Within vdW-DF3-opt1, a (001)-oriented surface of TaNb5Mo6 [Immm, #71] (t_film = 6.8 Å) (remark: doubtful: it includes the strain energy of another functional's geometry) is found to have a surface energy σ of 3.0 J m-2.
A (100)-oriented surface of Ti2NiAl [I4/mmm, #139] (t_film = 8.2 Å) was studied in HSE06 hybrid DFT (remark: doubtful: it includes the strain energy of another functional's geometry), where its surface energy σ equals 1.9 J m-2.
Within PET-MAD-S 1.6 (machine-learned potential), the (010) surface of RbBi2Br7 [P-1] (9.1 Å film) is found to have a surface energy σ of 0.1 J m-2.
Within mBEEF, a (010)-oriented surface of Al5P3As2 [Cm, #8] (t_film = 7.8 Å) (remark: doubtful: it includes the strain energy of another functional's geometry) is found to have a surface energy σ of 0.9 J m-2.
A (10-10)-oriented surface of IrZnGa [P-62m, #189] (t_film = 20.5 Å) was studied in r²SCAN+SOC (remark: doubtful: it includes the strain energy of another functional's geometry), where its surface energy σ equals 1.5 J m-2.
The (0001) surface of MgGa2 [P63/mmc] (10.2 Å film) was studied in mBEEF (remark: doubtful: it includes the strain energy of another functional's geometry), where its surface energy σ equals 1.4 J m-2.
Within DFT-LDA, a (101)-oriented surface of Pt3Ag2 [I4/mmm, #139] (t_film = 8.3 Å) (remark: doubtful: it includes the strain energy of another functional's geometry) is found to have a surface energy σ of 1.9 J m-2.
The (001) surface of BaCuAs [P213] (6.6 Å film) was studied in DFT-LDA (remark: doubtful: it includes the strain energy of another functional's geometry), where its surface energy σ equals 0.7 J m-2.
A (100)-oriented surface of C49 zirconium disilicide (t_film = 7.3 Å) was studied in SCAN+rVV10 (remark: doubtful: it includes the strain energy of another functional's geometry), where its surface energy σ equals 2.2 J m-2.
A (100)-oriented surface of FrNa2AsS4 [I-42m, #121] (t_film = 3.6 Å) was studied in r²SCAN+D3(BJ), where its surface energy σ equals 0.4 J m-2.
Within HSE06 hybrid DFT, the (10-10) surface of Mg6RhAg2 [P-3m1] (8.0 Å film) (remark: doubtful: it includes the strain energy of another functional's geometry) is found to have a surface energy σ of 0.9 J m-2.
Within r²SCAN+SOC, a (110)-oriented surface of Ti2TaGe [P4/mmm, #123] (t_film = 7.0 Å) is found to have a surface energy σ of 1.9 J m-2.
Within r²SCAN+D4, a (010)-oriented surface of MgCd2Zn2S5 [Cm, #8] (t_film = 5.9 Å) is found to have a surface energy σ of 0.6 J m-2.
Within HSE06 hybrid DFT, a (110)-oriented surface of Mn3Co5Ni2 [P4/mmm, #123] (t_film = 3.4 Å) (remark: not the ground state; doubtful: it includes the strain energy of another functional's geometry) is found to have a surface energy σ of 1.1 J m-2.
Within PBEsol+SOC, a (11-20)-oriented surface of Co2AgAl4 [R-3m, #166] (t_film = 4.2 Å) is found to have a surface energy σ of 1.7 J m-2.
Within PET-MAD-S 1.6 (machine-learned potential), a (110)-oriented surface of Ru3GeSi2 [P4/mmm, #123] (t_film = 6.2 Å) is found to have a surface energy σ of 1.7 J m-2.
A (100)-oriented surface of Ta5Mo4 [I4/mmm, #139] (t_film = 9.6 Å) was studied in r2SCAN meta-GGA, where its surface energy σ equals 3.6 J m-2.
A (110)-oriented surface of Pd2NiAu3Sn6 [C2/m, #12] (t_film = 12.1 Å) was studied in DFT-LDA (remark: doubtful: it includes the strain energy of another functional's geometry), where its surface energy σ equals 1.1 J m-2.
Within PET-OMat-S (machine-learned potential), a (110)-oriented surface of quaternary Heusler MnRhCoSn (t_film = 8.6 Å) is found to have a surface energy σ of 1.5 J m-2.
Within WC, the (11-20) surface of Fe5Si [P-3m1] (7.9 Å film) (remark: doubtful: it includes the strain energy of another functional's geometry) is found to have a surface energy σ of 2.8 J m-2.
Within r2SCAN meta-GGA, a (100)-oriented surface of tetragonal potassium borohydride (t_film = 9.3 Å) is found to have a surface energy σ of 0.3 J m-2.
A (100)-oriented surface of K2NaCdF6 [I4/m, #87] (t_film = 12.0 Å) was studied in HSE06 hybrid DFT (remark: doubtful: it includes the strain energy of another functional's geometry), where its surface energy σ equals 0.3 J m-2.
A (110)-oriented surface of Ni2MnIn [Fm-3m, #225] (t_film = 4.2 Å) was studied in DFT (PBEsol), where its surface energy σ equals 1.5 J m-2.
A (010)-oriented surface of Au6In3Sb2 [P2_1/c, #14] (t_film = 11.3 Å) was studied in HSE06 hybrid DFT (remark: doubtful: it includes the strain energy of another functional's geometry), where its surface energy σ equals 0.4 J m-2.
Within GAM, a (001)-oriented surface of TiGe [Cmcm, #63] (t_film = 16.5 Å) (remark: doubtful: it includes the strain energy of another functional's geometry) is found to have a surface energy σ of 1.5 J m-2.
A (110)-oriented surface of Ag5Cu [P4/mmm, #123] (t_film = 4.0 Å) was studied in EAM (force field), where its surface energy σ equals 1.1 J m-2.
Within PET-OMat-S (machine-learned potential), the (001) surface of Hf2Nb2C3 [C2/m] (10.7 Å film) is found to have a surface energy σ of 1.9 J m-2.
The (110) surface of HfZrBi [I4mm] (13.2 Å film) was studied in r2SCAN meta-GGA, where its surface energy σ equals 1.3 J m-2.
The (010) surface of Pt5PdGe2Si [Amm2] (11.4 Å film) was studied in r²SCAN+D3(BJ) (remark: doubtful: it includes the strain energy of another functional's geometry), where its surface energy σ equals 1.8 J m-2.
A (11-20)-oriented surface of SrPb2Te3 [P-3m1, #164] (t_film = 6.9 Å) was studied in SevenNet-l3i5 (machine-learned potential), where its surface energy σ equals 0.5 J m-2.
A (010)-oriented surface of SrSn5Te6 [C2/m, #12] (t_film = 6.7 Å) was studied in r2SCAN meta-GGA, where its surface energy σ equals 0.5 J m-2.
Within HSE06 hybrid DFT, a (11-20)-oriented surface of In2Ga2BAs5 [R3m, #160] (t_film = 6.0 Å) (remark: doubtful: it includes the strain energy of another functional's geometry) is found to have a surface energy σ of 0.4 J m-2.